Simulation summary

otherwise hydrogen-covered silicon (001)-(2×1) surface with SB steps in the nonrebonded configuration, reaction Br* + H* → HBr(g) (recombinative desorption) at two neighbouring atoms of a step's edge (Si-Br and Si-H), 4.73 nm² surface cell
functional: r²SCAN+rVV10
remark: not checked against measurements; its electronic state is in doubt
reaction energy to the separated products: 3.15 eV

reaction MoCp(CO)(NO)* → MoCp(NO)* + CO* on Mo(111)
functional: harmonic transition-state theory on RPBE//rev-vdW-DF2
remark: a reactant or product has no intact minimum; further bonds break past the saddle
decadic logarithm of the forward rate coefficient in s⁻¹ at 200 °C: 7.7
decadic logarithm of the forward rate coefficient in s⁻¹ at 300 °C: 8.5
decadic logarithm of the forward rate coefficient in s⁻¹ at 400 °C: 9.1

hexagonal lanthanum(III) oxide, Sn dopant on a La site (Sn_La), lowest-energy structure taken separately for each charge
functional: DD-r²SCAN
remark: not checked against measurements
trace of the relaxation volume tensor for q = -1, EF at the VBM: 1.5 Å³
V_rel (q = -1, EF = CBM): 1.0 Å³
∂E^f/∂ε_biax, (001) plane, tensile ε > 0, q = -1, EF = VBM: -38 meV/%
dE^f/dε under [100] uniaxial tension, charge state -1, EF = EV: -7 meV/%

clean Ru(0001), RuO4 adsorbed on a full inhibitor layer of ethanol (bound by EtOH → C2H5O* + ½ H2; 5.7 per nm²), less one molecule per cell,, 1.57 nm² slab cell, gas phase at 10 Pa
functional: transition-state theory on rev-vdW-DF2//r²SCAN+rVV10
remark: not checked against measurements; the adsorbed precursor is ionized, so this holds only at about one per cell; with estimated vibrations
log10 of the equilibrium fractional coverage of the molecular (non-dissociated) precursor state at 250 °C, ignoring its reactions: -3.2

HCHO on CsCl-type RuSi(110) terminated by both Ru and Si
functional: rev-vdW-DF2
remark: this method missed its lab check
ΔE_ads (negative for stable adsorption): -0.96 eV
E_form (ref. CH₄(g), H₂O(g), H₂(g)): 1.37 eV

amorphous InGaZnO₄ surface with OH at an areal density of 6.9 nm⁻², surface Ga atom (bonded to 3 O, and to Cl of the adsorbate; 1.1 Å below the adsorbate-free surface's top heavy atom) beside reacted SiH2Cl2 (split into ClH2Si (on O) and Cl (on Ga)), adsorption density 0.86 nm⁻²
functional: PBEsol ΔSCF on r²SCAN+rVV10 geometries
remark: its lab check passed, but had no case like this; one small patch, and a learned potential made the glass; the surface is metastable, as it has a lower form; other products may be lower
Ga 2p3/2 BE shift from the substrate signal: 0.69 eV

amorphous C₉₆H₅₄ (a-C:H, [H] = 36 at.%), one N2 molecule, one simulation cell's bottleneck, ring of 21 C atoms, centered 1.34 Å from the closest atom of the pristine glass, closest contact N···H = 2.03 Å
functional: r²SCAN+rVV10
remark: the glass is a bond-switching model; for the intact gas, which may also react with the glass
site-to-site jump distance across the barrier: 5.6 Å
maximum host-atom displacement between the endpoints of the migration step: 0.5 Å
hopping barrier for that one jump from its shallower minimum, using coarser settings: 1.07 eV
single-jump Ea from the more stable side (coarser settings): 1.75 eV

gaseous AlMe2Et, name: ethyldimethylaluminium
functional: PBE0-D3(BJ)//ωB97X-D3(BJ)
ionisation energy (vertical): 9.00 eV
adiabatic ionisation potential (AIP): 8.17 eV

Si vacancy near the interface of SiO2 on 4H-SiC(11-20), 5.3 Å into the 4H-SiC from interface 2, at a site bonded to 4 C, Fermi level at the VBM of 4H-SiC, against Si
functional: DFT (r2SCAN)
remark: one site in one model; the defect moves or rebonds away from this site; not checked against measurements
formation energy for a defect charge of +2: 4.83 eV
formation energy for a defect charge of +1: 5.72 eV
formation energy for a defect charge of 0: 7.23 eV

a-HfO₂ slab with 6.7 surface OH per nm², inhibitor layer of acetic acid (bound by AcOH + OH* → C2H3O2* + H2O), 1.19 nm² supercell
functional: optB88-vdW//r²SCAN+rVV10
remark: r2SCAN+rVV10 missed its lab check on layers' densities and losses; one patch of a glass that a learned potential made
differential reaction energy per molecule between coverages of 0 and 0.8 nm⁻²: -0.45 eV
differential reaction energy per molecule between coverages of 0.8 and 1.7 nm⁻²: -0.57 eV
differential reaction energy per molecule between coverages of 1.7 and 2.5 nm⁻²: -0.57 eV
differential reaction energy per molecule between coverages of 2.5 and 3.3 nm⁻²: -0.52 eV
differential reaction energy per molecule between coverages of 3.3 and 4.2 nm⁻²: -0.83 eV
differential reaction energy per molecule between coverages of 4.2 and 5 nm⁻²: -0.07 eV

gaseous MoFCl5, name: pentachlorofluoromolybdenum
functional: ωB97X-D3(BJ)
r(Mo-F): 1.840 Å
minimum center–ligand bond length r(Mo–Cl): 2.245 Å
largest Mo–Cl separation between centre and ligand: 2.262 Å
smallest Cl–Mo–Cl bond angle: 90 deg
largest Cl–Mo–Cl bond angle: 177 deg
smallest ∠(Cl–Mo–F): 88 deg

adatom of aluminum on the Al–Hf-terminated (111) facet of HfAl in the CrB structure, bulk-truncated surface, most stable termination
functional: DFT (PBEsol)
remark: not checked against measurements
effective energy of formation at 300 °C with respect to the bulk stoichiometric crystal: 0.55 eV